DFT results

LiCaPaF8 (I-4) was studied in r2SCAN meta-GGA, where its distance to the next valence band equals 0.13 eV.
Within r2SCAN+rVV10, Ag4Br2Cl2F (C2/m) is found to have an energy of formation of -0.67 eV per atom.
monoclinic OSi2Sr6 (P2_1/c) was studied in r2SCAN meta-GGA, where its elastic constant (C44) equals 27.7 GPa, its elastic constant (C55) equals 22.8 GPa, its elastic constant (C66) equals 21.9 GPa, its elastic constant (C15) equals -0.3 GPa, its elastic constant (C25) equals -1.2 GPa and its elastic constant (C35) equals 1.0 GPa.
Within r2SCAN meta-GGA, tetragonal Bi2HfNi4Sb2Zr2 (I-42m) is found to have a quadrupole coupling size (Sb) of 111 MHz and a highest NQR line (Sb) of 30.4 MHz.
triclinic CrNb2Se4Te2 (P1) was studied in r2SCAN+rVV10, where its band centre from the Fermi level (filled shells, Te 5p) equals -2.71 eV, its electrons per atom (filled shells, Se 4p) equals 4.3 and its band centre from the Fermi level (filled shells, Se 4p) equals -2.81 eV.
Within r2SCAN meta-GGA, orthorhombic GeSnY2Zn (Pmmn) is found to have an elastic constant (C11) of 142 GPa, an elastic constant (C12) of 44.7 GPa, an elastic constant (C13) of 47.0 GPa, an elastic constant (C22) of 109 GPa, an elastic constant (C23) of 45.4 GPa and an elastic constant (C33) of 116 GPa.
Within r2SCAN meta-GGA, tetragonal Au2La2Y (P4/mbm) is found to have a states at Fermi level with spin-orbit coupling of 0.98 per eV per atom.
monoclinic Br2ClI3K6 (C2/m) was studied in r2SCAN+rVV10, where its mean Bader charge (K) equals 0.83 e, its mean Bader charge (I) equals -0.82 e, its mean Bader charge (Br) equals -0.84 e and its mean Bader charge (Cl) equals -0.87 e.
Within r2SCAN meta-GGA, CrFe2Ir (I-4m2) is found to have an elastic constant (C11) of 231 GPa, an elastic constant (C12) of 162 GPa, an elastic constant (C13) of 135 GPa, an elastic constant (C33) of 274 GPa, an elastic constant (C44) of 107 GPa and an elastic constant (C66) of 131 GPa.
monoclinic GaGe2Na5 (P2_1/m) was studied in r2SCAN meta-GGA, where its energy of formation equals -0.20 eV per atom.
Within r2SCAN meta-GGA, cubic CV3Zn2 (P4_132) (remark: metallic, and in good metals electrons carry most of the heat) is found to have a bulk over shear modulus of 1.59, a longitudinal sound speed of 7.28 km/s, a transverse sound speed of 4.26 km/s, a mean sound speed of 4.72 km/s, a Debye temperature of 616 K and a minimum lattice thermal conductivity of 1.7 W/(m K).
Within r2SCAN+rVV10, V2O5 (P1) is found to have a hole density of states mass of 6.2 m_e, an effective density of valence states at 300 K of 3.9e+20 per cm³ and a distance to the next valence band of 0.20 eV.
Within r2SCAN meta-GGA, tetragonal CuGa5 (I4/mcm) is found to have a shear modulus of 26.3 GPa, a Young's modulus of 70.8 GPa, a Poisson ratio of 0.34, a density of 6.87 g/cm³, a hydrostatic bulk modulus of 74.2 GPa and a universal anisotropy index of 0.47.
Within r2SCAN meta-GGA, A15 SbV3 is found to have an electrons per atom (filled shells, V 3d) of 4.1, a band centre from the Fermi level (filled shells, V 3d) of -1.49 eV, an electrons per atom (filled shells, Sb 5s) of 1.4, a band centre from the Fermi level (filled shells, Sb 5s) of -10.92 eV, an electrons per atom (filled shells, Sb 5p) of 3.7 and a band centre from the Fermi level (filled shells, Sb 5p) of -4.49 eV.
Within r2SCAN meta-GGA, Pd9AuTe2 (P4/mmm) is found to have a states at the Fermi level of 0.59 per eV per atom.
tetragonal Al2BaGa2 (I4/mmm) was studied in r2SCAN meta-GGA, where its unscreened plasma energy of free electrons equals 3.80 eV, its least unscreened plasma energy over polarisations equals 2.44 eV, its lowest plasmon equals 12.32 eV, its sunlight absorbed by an opaque piece equals 41 %, its daylight through a 10 nm film equals 13 % and its width of hyperbolic range equals 0.03 eV.